Simulation summary

Formula  Space group  System  Method  Remark  Result  experiment
hexagonal HfMoS4  P-6m2  -  r²SCAN+D3(BJ)  -  enthalpy of formation -1.3 eV/atom  -
CdI2-type HfS2  -  +0.8% biaxial strain in the (0001) plane  PBE+D3(BJ)  -  min. optical phonon freq. at Γ (imag. as negative) 150.1 cm-1; one-third of the trace of the high-frequency dielectric tensor 8.803; mean long-wavelength refractive index 2.967  unstrained HfS2 (CdI2 type, P-3m1): electronic permittivity = 6.2 (in the basal plane, 298 K, infrared reflectance); unstrained HfS2 (P-3m1): refractive index = 2.49
TiSe2  -  ultrathin sheet, +1.2% biaxial strain in its plane  PBE  -  work function 5.4 eV  -
Mg3Zn3Al4N8  C2  -1.5% uniaxial strain along [010]  r²SCAN  doubtful  directional harmonic mean hole mass ⟨1/m_h*⟩⁻¹ 1.156 m_e  -
wurtzite GaN  -  -0.5% biaxial strain in the (0001) plane  PBE  -  strain energy per atom 0.718 meV/atom; average in-plane normal stress (+ tensile, − compressive) -1.981 GPa  -
rhombohedral TaHfCN  R3m  on the lattice of TaNbCN  WC  -  DOS within ~0.2 eV of E_F 0.279 states/eV per atom; Fermi-surface average of v_F 8.160 10⁵ m/s  -
trigonal InBAs2  P3m1  -  PBE+D3  -  atomic volume 21 A^3/atom  -
monoclinic BaLaBiCl8  C2  +2% uniaxial strain along [010]  HSE06@PBE  -  theoretical band gap 4.4 eV  -